* clean Si(001)-2×1 with rebonded SB steps, reaction PH3(g) → PH2* + H* (dissociative adsorption) at the two atoms of the upper terrace's last dimer (bare Si and bare Si), 4.73 nm² cell: r²SCAN+rVV10 (remark: this method missed its lab check on barriers; a bare dimer is flat rather than buckled in some state; a structure isn't fully relaxed; other bonds change too; the steps were kept buckled, though a level form with spins is lower in some methods) energy barrier of the reverse step 1.81 eV
* oxygen vacancy (V_O) close to the interface between amorphous HfO2 and amorphous InGaZn4O7, 6.7 Å into the amorphous InGaZn4O7 from interface 1, total charge +1, reaction: H in the O vacancy → the vacancy + H on a nearby anion: r²SCAN (remark: one path at one site in one model; the products have a lower arrangement; not checked against measurements) ETS − EFS 0.48 eV, reaction energy 0.51 eV
* GaN(10-10) with coadsorbed OH (one on each surface Ga) and H (one on each surface N), etch step *Ga + *OH + HBr(g) → *Ga-Br + H2O(g) (HBr turning OH into H2O), 0.99 nm² cell: rev-vdW-DF2//r²SCAN+rVV10 (remark: not checked against measurements; a higher saddle may lie on the way; the saddle covers only a later part of the step; the saddle covers only part of the step) transition-state energy relative to the adsorbed products 0.65 eV
* hydrogen-covered AlN(0001), reaction GaCl3(g) + H* → GaCl2* + HCl(g) (exchange with a surface group; the molecule's Cl atom bonds to the surface group's H atom, and the rest of the molecule stays on the surface) at a surface Al atom, H on three top atoms in four, 1.00 nm² cell: RPBE//r²SCAN+rVV10 (remark: not checked against measurements; other bonds change too) barrier for the back reaction of the adsorbed products 1.34 eV